{"formula": "BaHg2F6", "sg": "P-31m", "xc": "r²SCAN + spin-orbit coupling", "valence spin splitting [meV]": 0.00, "valence spin splitting coefficient α [eV Å]": 0.00, "conduction spin splitting [meV]": 0.00, "conduction spin splitting coefficient α [eV Å]": 0.00}